Computed values

Q: What does PET-OMAD-S+D3(BJ) (machine-learned potential) give for Ca5As7P (Cm)?
A: The Voigt–Reuss–Hill shear modulus is 35.33 GPa, the Young's modulus (Voigt–Reuss–Hill average) is 87.22 GPa, the highest zone-center phonon frequency of the computed cell is 380.1 cm⁻¹, the mixing energy relative to Ca5P8 and Ca5As8 in the C2/m structure is -8.792 meV/atom, the VRH Poisson's ratio is 0.234 and the longitudinal sound velocity vl (polycrystalline) is 4.926 km s⁻¹.

Task: estimate the SevenNet-0 (machine-learned potential) result for Mn3PdPt2Ni6 (C2/m).
Answer: Voigt–Reuss–Hill shear modulus 54.93 GPa, Young's modulus (Voigt–Reuss–Hill average) 144.7 GPa, highest zone-center phonon frequency of the computed cell 239.2 cm⁻¹, mixing energy relative to MnPtNi2 and MnPdNi2 in the P4/mmm structure -5.358 meV/atom, VRH Poisson's ratio 0.318 and longitudinal sound velocity vl (polycrystalline) 4.278 km s⁻¹

Task: estimate the MACE-MPA-0 (machine-learned potential) result for InB3P2Sb2 (C2, monoclinic).
Answer: Voigt–Reuss–Hill shear modulus 27.05 GPa, Young's modulus (Voigt–Reuss–Hill average) 73.75 GPa, VRH Poisson's ratio 0.363, empirical-model Hv 4.084 GPa, longitudinal sound velocity vl (polycrystalline) 4.903 km s⁻¹ and polycrystalline shear wave velocity 2.272 km s⁻¹

Q: What does vdW-DF3-opt1 give for NaCdP (sodium cadmium phosphide) (P6_3/mmc, hexagonal)?
A: The Voigt–Reuss–Hill shear modulus is 19.77 GPa, the Young's modulus (Voigt–Reuss–Hill average) is 50.18 GPa, the elastic stiffness c11 is 113.5 GPa, the elastic stiffness c12 is 60.62 GPa and the elastic stiffness c13 is 17.28 GPa.

Task: estimate the PET-OMat-S (machine-learned potential) result for intermetallic FePt2Pd (P4/mmm, tetragonal) (remark: not the ground state).
Answer: Voigt–Reuss–Hill shear modulus 66.73 GPa, Young's modulus (Voigt–Reuss–Hill average) 176.0 GPa, elastic stiffness c11 292.3 GPa, elastic stiffness c12 70.78 GPa, elastic stiffness c13 126.4 GPa and elastic stiffness c33 223.0 GPa

Task: estimate the MACE-MPA-0 (machine-learned potential) result for ordered Ba0.8Sr0.2O (I4/m, tetragonal).
Answer: Voigt–Reuss–Hill shear modulus 36.79 GPa, Young's modulus (Voigt–Reuss–Hill average) 93.05 GPa, elastic stiffness c11 116.4 GPa, elastic stiffness c12 41.19 GPa, elastic stiffness c13 39.57 GPa and elastic stiffness c33 119.7 GPa

Q: What does PBEsol give for Na6O2S (P-31m, trigonal)?
A: The Voigt–Reuss–Hill shear modulus is 14.82 GPa, the Young's modulus (Voigt–Reuss–Hill average) is 37.87 GPa, the elastic stiffness c11 is 54.29 GPa, the elastic stiffness c12 is 22.05 GPa, the elastic stiffness c13 is 20.79 GPa and the elastic stiffness c33 is 30.98 GPa.

Task: estimate the MACE-MPA-0 (machine-learned potential) result for Y4Zr3ScP4 (yttrium zirconium scandium phosphide) (C2/m, monoclinic).
Answer: Voigt–Reuss–Hill shear modulus 53.11 GPa, Young's modulus (Voigt–Reuss–Hill average) 133.9 GPa, highest zone-center phonon frequency of the computed cell 246.8 cm⁻¹, mixing energy relative to YScP and YZrP in the I4/mmm structure 6.197 meV/atom, VRH Poisson's ratio 0.261 and longitudinal sound velocity vl (polycrystalline) 5.536 km s⁻¹

Task: estimate the MACE-MPA-0 (machine-learned potential) result for intermetallic AgNi2Ga (P4/mmm, tetragonal).
Answer: Voigt–Reuss–Hill shear modulus 56.01 GPa, Young's modulus (Voigt–Reuss–Hill average) 149.2 GPa, elastic stiffness c11 206.4 GPa, elastic stiffness c12 92.78 GPa, elastic stiffness c13 138.5 GPa and elastic stiffness c33 185.8 GPa

Task: estimate the PET-OMat-S (machine-learned potential) result for intermetallic Ta2Ru2RhCo3 (C2/m, monoclinic).
Answer: Voigt–Reuss–Hill shear modulus 120.7 GPa, Young's modulus (Voigt–Reuss–Hill average) 308.9 GPa, VRH Poisson's ratio 0.279, longitudinal sound velocity vl (polycrystalline) 5.527 km s⁻¹, polycrystalline shear wave velocity 3.058 km s⁻¹ and Debye temperature ΘD from the average sound velocity 425.3 K

Task: estimate the MACE-MPA-0 (machine-learned potential) result for ScGeS (P4/nmm, tetragonal).
Answer: Voigt–Reuss–Hill shear modulus 56.87 GPa, Young's modulus (Voigt–Reuss–Hill average) 138.0 GPa, elastic stiffness c11 178.8 GPa, elastic stiffness c12 63.85 GPa, elastic stiffness c13 28.41 GPa and elastic stiffness c33 136.8 GPa

Q: What does PET-MAD-S 1.6 (machine-learned potential) give for KLaSnF6 (potassium lanthanum tin fluoride) (P3, trigonal)?
A: The Voigt–Reuss–Hill shear modulus is 21.35 GPa, the Young's modulus (Voigt–Reuss–Hill average) is 56.37 GPa, the elastic stiffness c11 is 72.42 GPa, the elastic stiffness c12 is 39.84 GPa, the elastic stiffness c13 is 35.98 GPa and the elastic stiffness c33 is 107.5 GPa.

Task: estimate the PET-OMAD-S (machine-learned potential) result for OsB (P-6m2).
Answer: Voigt–Reuss–Hill shear modulus 187.6 GPa, Young's modulus (Voigt–Reuss–Hill average) 477.0 GPa, elastic stiffness c11 563.7 GPa, elastic stiffness c12 194.3 GPa, elastic stiffness c13 241.9 GPa and elastic stiffness c33 670.7 GPa

Q: What does rVV10 give for Sn2PtS4Se2 (P3m1, trigonal)?
A: The Voigt–Reuss–Hill shear modulus is 21.61 GPa, the Young's modulus (Voigt–Reuss–Hill average) is 55.18 GPa, the elastic stiffness c11 is 124.4 GPa, the elastic stiffness c12 is 40.42 GPa, the elastic stiffness c13 is 23.55 GPa and the elastic stiffness c33 is 32.93 GPa.

Q: What does PBEsol give for PtSnS (platinum tin sulfide) (Pca2_1, orthorhombic)?
A: The Voigt–Reuss–Hill shear modulus is 66.94 GPa, the Young's modulus (Voigt–Reuss–Hill average) is 172.1 GPa, the VRH Poisson's ratio is 0.285, the longitudinal sound velocity vl (polycrystalline) is 4.706 km s⁻¹ and the polycrystalline shear wave velocity is 2.579 km s⁻¹.

Task: estimate the PET-OMAD-S (machine-learned potential) result for PdAlSn (F-43m).
Answer: Voigt–Reuss–Hill shear modulus 32.62 GPa, Young's modulus (Voigt–Reuss–Hill average) 88.03 GPa, highest zone-center phonon frequency of the computed cell 245.7 cm⁻¹, mixing energy relative to PdAl2 and PdSn2 in the Fm-3m structure -9.735 meV/atom, VRH Poisson's ratio 0.349 and longitudinal sound velocity vl (polycrystalline) 4.414 km s⁻¹